DFT results

ZrSn(PO4)2 in C2/m, No. 12 | r2SCAN shifted to the HSE06 gap | b-axis refractive index at 589 nm: 1.83 | 589 nm refractive index along an indicatrix axis inclined at 16° to a: 1.87 | refractive index (589 nm, 17° from c): 1.92
CsAt2 in I4/mmm, No. 139 | r2SCAN shifted to the HSE06 gap + SOC | index of refraction at 589 nm for light polarized perpendicular to the c-axis: 1.91 | refractive index along the c axis at 589 nm: 1.42
SrAgCuSe2 in C2/m | r2SCAN shifted to the HSE06 gap | 589 nm refractive index along an indicatrix axis inclined at 11° to a: 2.87 | b-axis refractive index at 589 nm: 3.09 | refractive index (589 nm, 40° from c): 3.08
KSnAs in P63mc, No. 186 | r2SCAN+rVV10 shifted to the HSE06 gap | index of refraction at 589 nm for light polarized perpendicular to the c-axis: 4.02 | refractive index along the c axis at 589 nm: 2.99